Calculated properties

NH<sub>2</sub>/NH-terminated amorphous Si<sub>3</sub>N<sub>4</sub> (4.3 NH<sub>2</sub>/nm², 4.3 NH/nm²), reaction RuO4 → RuO4* (in which the surface's Si-N bond parts) at a full inhibitor layer of trichloro(propyl)silane (bound by Si(nPr)Cl3 + H* → SiC3H7Cl2* + HCl; 2.6 per nm²), 1.16 nm² surface unit cell, gas-phase pressure of 10 Pa; transition-state theory on r²SCAN+rVV10 (remark: not checked against measurements; from a constrained structure, not a true saddle; its edge-sharing tetrahedra may be unusually reactive; its electronic state is in doubt; one patch of a glass that a learned potential made; the final products' energy is unknown; the slab has a lower form; with estimated vibrations); log10 of net reaction events per site per second at 150 °C, disregarding competing reactions -42.9; log10 of net reaction events per site per second at 250 °C, disregarding competing reactions -34.5; log10 of net reaction events per site per second at 350 °C, disregarding competing reactions -28.8
amorphous SiO2 with 4.1 OH per nm², reaction OH* + FC6H4NH2 → C6H5FN* + H2O, 1.45 nm² cell, gas at 10 Pa; transition-state theory on HSE06-D3(BJ)//r²SCAN+rVV10 (remark: r2SCAN+rVV10 missed its lab check on sticking probabilities; one patch of a glass that a learned potential made; the slab has a lower form); log10 of net reaction events per site per second at 150 °C, disregarding competing reactions -6.8; log10 of net reaction events per site per second at 250 °C, disregarding competing reactions -5.7; log10 of net reaction events per site per second at 350 °C, disregarding competing reactions -5.1; log10 of net reaction events per site per second at 450 °C, disregarding competing reactions -4.5